DFT results

Within PET-OMat-S (machine-learned potential), ordered Ti₀.₅Hf₀.₅Ga₃ [P4/mmm] (remark: without LO-TO splitting) is found to have a highest Γ-point phonon frequency of 215 cm-1.

Pb3HgSe2Te2 [P3m1] was studied in hybrid DFT (HSE06), where its computed minimum direct energy gap equals 1.231 eV and its hole effective mass (harmonic mean over directions) equals 0.513 m0.